Simulation summary

SnO2 (P42/mnm) with Zr on 3.12% of the Sn sites (8.6×10²⁰ cm⁻³), periodic array of neutral dopants, at the undoped r2SCAN lattice, no spin-orbit coupling by HSE06 on r2SCAN geometries (remark: not checked against measurements) -> mean energy of the lowest Zr d level in the conduction band (above the valence band edge) 5.79 eV, bottom of the lowest Zr d level in the conduction band (above the valence band edge) 5.62 eV, top of the lowest Zr d level in the conduction band (above the valence band edge) 5.96 eV, filling of the lowest Zr d level in the conduction band 0.0 %, share on Zr of the lowest Zr d level in the conduction band 48 %
Cu interstitial in a-TiO2, charge +2, Fermi level at mid-gap, mean over cells' lowest sites by PBEsol on r2SCAN geometries (remark: not checked against measurements; a learned potential made the glass) -> solution energy referenced to bulk Cu -0.27 eV, E_sol (ref. free Cu atom) -4.35 eV
the gas-phase dissociative ionization e⁻ + GeCl3(OSiH3) → GeCl2(OSiH3) + Cl⁺ + 2 e⁻ by PBE0-D3(BJ)//ωB97X-D3(BJ) (remark: not checked against measurements) -> thermochemical onset at 0 K 16.80 eV
amorphous 5:1:6 indium-gallium-zinc oxide, Zn atom (bonded to 4 O at 1.92 to 2.03 Å), defect-free, quenched sample 2 by LAK on r2SCAN geometries (remark: such values missed their lab check; a learned potential made the glass) -> C_Q(⁶⁷Zn) 27.5 MHz
bare Mo(110), O atom (bonded to Mo, and to Mo of the surface) of intact adsorbed MoO2Cl2, coverage 0.89 per nm² by RPBE ΔSCF on r2SCAN+rVV10 geometries (remark: not checked against measurements; partly dissociated, with a bond stretched by over 18%; at best metastable, as a reacted form is lower) -> O 1s BE shift (after adding the work function of the surface without adsorbates, reference: O attached to Mo in MoO2Cl2 vapor) -3.88 eV
the aqueous half-reaction [MoOF(OH)3]⁻ + H2O + H⁺ + e⁻ ⇌ [MoF(OH)4(H2O)]⁻ by LC-ωPBE-D3(BJ)/SMD//B3LYP-D4 with no outer waters (remark: the same calculation in ωB97M-V/SMD missed its lab check; the method's mean absolute error on like measurements is 0.44 V) -> E°_red (vs. SHE) -0.62 V
amorphous 4:2:3 indium-gallium-zinc oxide, O atom (bonded to 2 In and 1 Zn; 2.98 Å from the defect) at interstitial H (charge -1; as a hydroxyl; nearest metals In at 2.3 Å, Zn at 2.5 Å, In at 2.6 Å, Zn at 2.8 Å and In at 2.9 Å) by r2SCAN (remark: not checked against measurements; a learned potential made the glass; metals trap two of the electrons, and in HSE06 such forms are almost never as stable as charge +1; includes a lasting rearrangement of the glass; without the cell's charged background, about 0.2 eV higher per unit of positive charge; with the core hole its sign may differ) -> O 1s XPS binding energy shift (initial-state approximation) referenced to the mean of all O sites in the defect-free film 0.00 eV, defect-induced initial-state shift in the O 1s binding energy of the same atom 0.32 eV
reaction CN* → C* + N* on Si-terminated IrSi(011) (axes b < a < c) by RPBE//rev-vdW-DF2 (remark: not checked against measurements) -> reaction energy with each species adsorbed separately 2.20 eV
oxidative addition reaction Ru(CO)3 + N2H4 → Ru(NH2)2(CO)3 in the gas phase by transition-state theory with Eckart tunneling on r2SCAN-D4//ωB97X-D3(BJ) (remark: the same calculation in ωB97M-V missed its lab check on rates; spin-contaminated; a lower saddle may exist; may be far slower at low pressure) -> log10 of the bimolecular rate constant in cm³/(molecule·s) at 100 °C (high-pressure limit) -9.4, log10 of the bimolecular rate constant in cm³/(molecule·s) at 200 °C (high-pressure limit) -9.8, log10 of the bimolecular rate constant in cm³/(molecule·s) at 300 °C (high-pressure limit) -10.5, log10 of the bimolecular rate constant in cm³/(molecule·s) at 400 °C (high-pressure limit) -11.1
magnesium monoxide, V_Mg-B_Mg, in its lowest form at each charge by HSE06 (remark: the supercell may bias an open shell's anisotropy; not checked against measurements) -> min. slope of formation energy vs. (001) biaxial tensile strain across orientational variants of the defect, charge 0 -33 meV/%, max. slope of formation energy vs. (001) biaxial tensile strain across orientational variants of the defect, charge 0 4 meV/%, dE_f/dε for uniaxial stress ∥ [110] (ε > 0 in tension, q = 0, min. over orientations) -39 meV/%, dE_f/dε for uniaxial stress ∥ [110] (ε > 0 in tension, q = 0, max. over orientations) 39 meV/%
amorphous Ta2O5 with 4.7 OH per nm², tetrakis(ethylmethylamido)hafnium adsorbed, 1.27 nm² cell by transition-state theory on rev-vdW-DF2//r2SCAN+rVV10 (remark: not checked against measurements; crowded by its periodic images; one patch of a glass that a learned potential made; the slab has a lower form) -> Arrhenius activation energy E_a,des for desorption of the intact molecule, T = 250 °C 1.61 eV, log10 k_des (k_des in s⁻¹) for desorption of the intact molecule at 150 °C 3.1, log10 k_des (k_des in s⁻¹) for desorption of the intact molecule at 250 °C 6.8, log10 k_des (k_des in s⁻¹) for desorption of the intact molecule at 350 °C 9.2, log10 k_des (k_des in s⁻¹) for desorption of the intact molecule at 450 °C 11.0
hydrogen-covered (0001) surface of 4H-SiC, neutral As atom on Si's site, 0.98 nm² cell by HSE06-D3(BJ)//r2SCAN+rVV10 (remark: its k-points omit Γ, so the gap may be too wide) -> calculated gap of the thin slab with its surface states (with As in the top atomic layer, without that site's H) 3.67 eV, highest occupied level of the slab (with As in the top atomic layer, without that site's H, relative to vacuum) -6.57 eV, lowest unoccupied level of the slab (with As in the top atomic layer, without that site's H, relative to vacuum) -2.90 eV